DFT-HSE06 run on Tl₂SeSO₅ (space group P1, no. 1) finished: lowest zone-centre optic mode frequency (negative when imaginary) = 26.62 cm^-1